compound & space group & functional & volume per atom [A^3/atom] \\
\hline
SnIrZrLi & P6$_3$mc & r2SCAN meta-GGA & 18.1 \\